formula; symmetry; case; method; remark; calculated widest gap in the density of states around E_F [eV]
VPO4F; C2/c, monoclinic; titanium incorporated on the vanadium sublattice (Ti_V), 1 out of 4; DFT-HSE06; doubtful; 2.880